With HSE06-D3(BJ)//r2SCAN+rVV10, we obtain for the reaction H* + H* → H2(g) (recombinative desorption) at two neighbouring top atoms (N-H and N-H) on InN(000-1) surface with hydrogen adatoms (0.75 ML H coverage, 1.30 nm² surface cell) (remark: not checked against measurements; its electronic state is in doubt) a ΔE_rxn (adsorbed products, before desorption) of 4.97 eV and an E_des (product) of 0.08 eV.
Calculations on the reaction Ni(iPr-amd)2* → Ni(CH3CH(CH2)NC(CH3)NCH(CH3)CH3)(iPr-amd)* + H* on Ni/Si-terminated NiSi(010) (axes b < a < c) (iPr-amd: N,N'-diisopropylacetamidinate) with RPBE//rev-vdW-DF2 (remark: this method puts whole depositions too far uphill; the surface itself rearranges; may include a sideways shift of the top layer, which this method favours) yield a reaction energy with each species adsorbed separately of -1.18 eV.
Calculations on the reaction Cu(Me-amd)* → Cu* + Me-amd* on Al/Cu-terminated η2-CuAl(001) (axes b < c < a) (Me-amd: N,N'-dimethylacetamidinate) with optB88-vdW//rev-vdW-DF2 (remark: this method puts whole depositions too far uphill) yield a reaction energy with each species adsorbed separately of -0.41 eV.
With RPBE//r2SCAN+rVV10, we obtain for the reaction NH2* + MeOH → OMe* + NH3 (surface group's replacement) on amorphous Si2N2O with 1.7 NH2, 3.4 OH and 3.4 NH per nm² (1.18 nm² cell) (remark: not checked against measurements; its edge-sharing tetrahedra may be unusually reactive; one patch of a glass that a learned potential made) a reaction energy after byproduct desorption, relative to the separated reactants of -0.26 eV, a reaction energy ΔEr before product desorption, referenced to the separated reactants of -0.16 eV and an energy cost of releasing the product molecule from the surface into the gas phase of -0.10 eV.
With rev-vdW-DF2, we obtain for the reaction Rh(cyclo[C(CH2)CHCHCHCH])(chd)* → Rh(chd)* + cyclo[C(CH2)CHCHCHCH]* on Rh(100) (chd: 1,3-cyclohexadiene) (remark: this method puts whole depositions too far uphill; an adsorbate's ring lies on the surface, and has nearly left its metal) a reaction energy with each species adsorbed separately of -0.13 eV.
With rev-vdW-DF2//r2SCAN+rVV10, we obtain for the reaction O-H* + AlMe3 → O-AlMe2* + CH4 (first ligand exchange) on hydroxylated monoclinic HfO2(-111) with 2.3 terminal OH, 2.3 bridging OH and 2.3 H2O per nm² (surface cell area 1.31 nm²) (remark: not checked against measurements) a net reaction energy including product desorption, from separated reactants to separated products of -2.79 eV, an energy of reaction from isolated reactants to isolated products, at the best site identified of -2.96 eV, an energy of the adsorbed products relative to the separated reactants, before desorption of -3.02 eV and an E_des (product) of 0.23 eV.
With rev-vdW-DF2, we obtain for the reaction CHCCHCHC* → CHCHC* + CHC* on Ir(100) (remark: not checked against measurements) a reaction energy with each species adsorbed separately of 0.35 eV.
Calculations on Si3H8* → SiH3SiH2* + SiH3* on the (110) face of CsCl-type RuSi, Ru/Si-terminated, with an Si precoverage of 14.4 per nm² (0.97 nm² surface supercell) with r2SCAN+rVV10//rev-vdW-DF2 (remark: not checked against measurements; the surface itself rearranges) yield a reaction energy with each species adsorbed separately of -0.47 eV.
With PBE0-D3(BJ) on r2SCAN+rVV10 geometries, we obtain for the reaction Hf-O + NH3 → Hf-NH2 + H-O of one molecule with one Hf-O bond in Hf2Si2O5N2 in the amorphous state (minimum encountered when sampling such bonds) (remark: the same calculation in r2SCAN+rVV10 missed its lab check on reaction energies; a learned potential made the glass; the search is unsure in glasses with a metal; the attacked bond doesn't fully break) a reaction energy relative to the gas-phase molecule and the pristine glass (negative = exothermic) of -1.55 eV.
With PBE0-D3(BJ) on r2SCAN+rVV10 geometries, we obtain for the reaction Y-O + HCl → Y-Cl + H-O of one molecule with one Y-O bond in Y2O3 in the amorphous state (one representative scissile bond (2.16 Å), attacked Y centre bound to 5 O, leaving-group O bound to 4 Y at 103°, 116° and 137° to the scissile bond) (remark: the same calculation in r2SCAN+rVV10 missed its lab check on reaction energies; a learned potential made the glass; other bonds change too; the search is unsure in glasses with a metal; the molecule falls apart with no barrier; the attacked bond doesn't fully break; includes a lasting rearrangement of the glass) a reaction energy relative to the gas-phase molecule and the pristine glass (negative = exothermic) of -0.54 eV.
With rev-vdW-DF2, we obtain for the formation of AlF2* and CH3CH(CH2)CH3* from Al(CH3CH(CH2)CH3)F2* on the NiAl(100) surface terminated by aluminum (remark: this method puts whole depositions too far uphill) a reaction energy with each species adsorbed separately of 0.07 eV.
Calculations on the reaction SiBr2Cl2* → SiBrCl2* + Br* on Mo/Si-terminated tetragonal MoSi2(110) with r2SCAN+rVV10//rev-vdW-DF2 (remark: not checked against measurements) yield a reaction energy with each species adsorbed separately of -0.53 eV.
With r2SCAN+rVV10, we obtain for the reaction Si-N + HBr → Si-Br + H-N of one molecule with one Si-N bond in amorphous silicon nitride with excess silicon and 13 at.% incorporated H (SiN:H, simulated as Si52N56H16) (minimum encountered when sampling such bonds) (remark: this method missed its lab check on reaction energies; the glass is a bond-switching model; the attacked bond doesn't fully break) a reaction energy relative to the gas-phase molecule and the pristine glass (negative = exothermic) of -0.71 eV.
With r2SCAN+rVV10, we obtain for the etch step F(g) → F (on its neighbour Si), with none of the surface's bonds parted, though Ge-Si is stretched to 3.0 Å (the first reaction of F• near the Ge-Si back bond of (*Si)2(*SiF)GeF) on Si0.5Ge0.5(100)-2×1 capped with one F per dimer atom (near the site: one Si atom starts bonded to Si at 2.35, Ge at 2.39, Ge at 2.40, Ge at 2.40 Å, 1.22 nm² cell) (remark: not checked against measurements; its electronic state is in doubt; one random arrangement of the alloy) a reaction energy with the separated reactants as the zero of energy of -3.61 eV.
Calculations on the reaction O-Zr(NMe2)3* + H2O → O-Zr(NMe2)2(OH)* + HNMe2 (co-reactant's ligand exchange; following O-H* + Zr(NMe2)4 → O-Zr(NMe2)3* + HNMe2; the grafted Zr is bonded to two O and one OH of the surface) on a-Ta2O5 with 4.7 OH/nm² (surface cell area 1.27 nm²) with ωB97M-V//r2SCAN+rVV10 (remark: not checked against measurements; one patch of a glass that a learned potential made; other bonds change too; the reference surface relaxed to a lower form; the starting fragment isn't quite the equation's) yield a net reaction energy including product desorption, from separated reactants to separated products of -0.97 eV, an energy of the adsorbed products relative to the separated reactants, before desorption of -1.87 eV and an E_des (product) of 0.90 eV.
With optB88-vdW//rev-vdW-DF2, we obtain for Al(CH3CH(CH2)CH3)2 + RuF5 → Al(CH3CH(CH2)CH3)2F + RuF4 (all species adsorbed, RuAl(110), Al/Ru termination) (remark: this method puts whole depositions too far uphill) a reaction energy with each species adsorbed separately of -1.64 eV.
Calculations on the reaction Zr(CH3O)(MeCp)2(CH3)* + H* → Zr(MeCp)2(CH3)* + CH3OH* on Al-terminated D023-ZrAl3(110) with r2SCAN+rVV10//rev-vdW-DF2 (remark: this method puts whole depositions too far uphill) yield a reaction energy with each species adsorbed separately of 0.79 eV.
Calculations on the reaction Sb(CH3)3(g) → Sb(CH3)2* + CH3* (dissociative adsorption) at the two atoms of one dimer (bare As and bare As) on clean InAs(001)-β2(2×4) (the dimer is a top one, 2.96 nm² cell) with rev-vdW-DF2//r2SCAN+rVV10 (remark: not checked against measurements) yield an energy of reaction from isolated reactants to product, at the best site identified of -0.42 eV.
Calculations on the reaction NH* + O* → OH* + N* on Si/Ti-terminated C54-TiSi2(131) (axes a < b < c) with r2SCAN+rVV10//rev-vdW-DF2 (remark: not checked against measurements) yield a reaction energy with each species adsorbed separately of 1.00 eV.
With rev-vdW-DF2, we obtain for the reaction Si(CH3)2* → SiCH3* + CH3* on Pt(111) (remark: not checked against measurements) a reaction energy with each species adsorbed separately of -0.47 eV.
With r2SCAN on r2SCAN+rVV10 geometries, we obtain for the reaction La-O + H2O → La-OH + H-O of one molecule with one La-O bond in La2O3 in the amorphous state (minimum encountered when sampling such bonds) (remark: the same calculation in r2SCAN+rVV10 missed its lab check on reaction energies; a learned potential made the glass; the search is unsure in glasses with a metal; the attacked bond doesn't fully break) a reaction energy relative to the gas-phase molecule and the pristine glass (negative = exothermic) of -1.90 eV.
Calculations on the reaction O-AlEt2* + H2O2 → O-AlEt(OOH)* + C2H6 (co-reactant's ligand exchange; following O-H* + AlEt3 → O-AlEt2* + C2H6; the grafted Al is bonded to one O and one OH of the surface) on (101) face of α-cristobalite (SiO2) bearing 4.9 single silanols (≡Si–OH) per square nanometre (1.63 nm² surface cell) with r2SCAN+rVV10 (remark: not checked against measurements) yield a reaction energy after byproduct desorption, relative to the separated reactants of -1.47 eV, an energy of reaction ΔEr at the most favourable site studied (reactants and products both separated) of -1.94 eV and a reaction energy ΔEr before product desorption, referenced to the separated reactants of -1.39 eV.
Calculations on the reaction cyclo[CH(SiCl)CHCHCHCH]* → cyclo[CH(Si)CHCHCHCH]* + Cl* on Si-terminated HfSi(210) (axes b < c < a) with rev-vdW-DF2 (remark: not checked against measurements) yield a reaction energy with each species adsorbed separately of 0.13 eV.
Calculations on SiF2I(a) → SiFI(a) + F(a) on Ti5Si3(0001)-Si/Ti with RPBE//rev-vdW-DF2 (remark: not checked against measurements; the program warned about an electronic state) yield a reaction energy with each species adsorbed separately of -0.82 eV.
With r2SCAN+rVV10, we obtain for the reaction Si-H + HBr → Si-Br + H2 of one molecule with one Si-H bond in hydrogenated amorphous silicon-carbon alloy (a-SiC:H) with 42 at.% H (model composition Si40C44H60) (averaged over 3 representative bonds) (remark: this method missed its lab check on reaction energies; the glass is a bond-switching model; at some sites it includes a lasting rearrangement of the glass) an energy of reaction (referenced to the free gas and pristine glass, with the byproduct desorbed to the gas phase, negative when favorable) of -0.14 eV.
Calculations on the reaction N2H4* → NH2NH* + H* on Mo(321) precovered with 6.3 Br per nm² (1.11 nm² cell) with rev-vdW-DF2 (remark: not checked against measurements) yield a reaction energy with each species adsorbed separately of -0.86 eV.
With RPBE//rev-vdW-DF2, we obtain for the reaction Al(iPr-amd)(CH3)* → Al(iPr-amd)* + CH3* on Al-terminated Ni2Al3(10-11) (iPr-amd: N,N'-diisopropylacetamidinate) (remark: this method puts whole depositions too far uphill) a reaction energy with each species adsorbed separately of 0.30 eV.
Calculations on the reaction Ta(cyclo[CCHCHCHCH])(CO)4* → Ta(CO)4* + cyclo[CCHCHCHCH]* on N-terminated ε-TaN(10-11) with rev-vdW-DF2 (remark: this method puts whole depositions too far uphill; an adsorbate's ring lies on the surface, and has nearly left its metal) yield a reaction energy with each species adsorbed separately of -1.35 eV.
Calculations on the step Al(Me-amd)I2_ads → Al(Me-amd)I_ads + I_ads over Al/Ir-terminated IrAl(110) (Me-amd: N,N'-dimethylacetamidinate) with rev-vdW-DF2 (remark: this method puts whole depositions too far uphill; an adsorbate has partly split) yield a reaction energy with each species adsorbed separately of -0.63 eV.
With r2SCAN+rVV10, we obtain for the etch step (*N)2(*NH)SiF + HF(g) → (*N)(*NH)SiF2 + *NH (HF breaking the Si-N back bond (to *N)) on amorphous Si3N4 substrate covered with NH2 at 4.3 per nm² and NH at 4.3 per nm² (1.16 nm² slab cell, reaction at the Si with starting bonds of 1.61 Å to F and 1.70, 1.78 and 1.82 Å to N, of which the 1.78 Å one is cleaved) (remark: not checked against measurements; its edge-sharing tetrahedra may be unusually reactive; one patch of a glass that a learned potential made; one site of one small amorphous model; the surface is metastable, as it has a lower form) a product energy minus the sum of the isolated reactant energies of -1.39 eV.
Calculations on the reaction Hf-O + H2 → Hf-H + H-O of one molecule with one Hf-O bond in HfAl2O5 in the amorphous state (single 2.09 Å bond chosen for low ETS, 6 O around the attacked Hf, 2 Al and 1 Hf around the leaving O, whose other bonds make 99° and 111° with this one) with rev-vdW-DF2 on r2SCAN+rVV10 geometries (remark: the same calculation in r2SCAN+rVV10 missed its lab check on reaction energies; a learned potential made the glass; other bonds change too; the search is unsure in glasses with a metal; the attacked bond doesn't fully break) yield a reaction energy relative to the gas-phase molecule and the pristine glass (negative = exothermic) of 1.04 eV.
With optB88-vdW//rev-vdW-DF2, we obtain for the reaction Ni(dmap)2* → Ni(CH3N(CH3)CH2C(CH3)O)(dmap)* + H* on Ni(111) (dmap: 1-dimethylamino-2-propoxide) (remark: this method puts whole depositions too far uphill) a reaction energy with each species adsorbed separately of -0.31 eV.